Crystal; Space group; System; Method; Result
LaY5Cu4; P4/m; (201) slab; r2SCAN; work function 3.25 eV
skutterudite NiP3; -; -; anisotropic Eliashberg theory in r2SCAN; superconducting temperature by anisotropic Eliashberg theory in r2SCAN, with any correction for spin-orbit coupling 5.2 K